HSE06 gives In3PSb2 (Imm2) a calculated band gap of 0.38 eV.

DD-r²SCANH predicts that SrZrO2S (P4mm) has a calculated band gap of 4.88 eV.

PBEsol+DMFT gives Cs2Au2TiS4 (C222) a largest lasting moment of a d shell in the paramagnet of 0.047 μB and a largest instantaneous moment of a d shell of 1.502 μB.

HSE12s gives TaRhNiCu (I-4m2) (remark: without LO-TO splitting) a top optical phonon of 237 cm⁻¹.

r²SCAN predicts that TiPtZnIn (F-43m) (on the lattice of TiNiZnIn) has a density of states within about 0.2 eV of the Fermi level of 0.472 states/eV per atom, a mean Fermi velocity of 4.016 10⁵ m/s, a Drude plasma energy (mean over directions) of 4.330 eV and a resistivity times mean free path, ρλ (mean over directions) of 13.01 10⁻¹⁶ Ω m².

r²SCAN gives In4TeS3 (Pm) an energy of formation of -0.60 eV per atom.

r²SCAN predicts that Sr2Sc3InO8 (Cm) (biaxially strained by +2.25% in the (100) plane) has a volume of 13.1 Å³ per atom.

PET-OMat-S (machine-learned potential) gives YZrTi2P2 (I4mm) (in the unit cell of ScZrTi2P2) (remark: without LO-TO splitting) a top optical phonon of 363 cm⁻¹.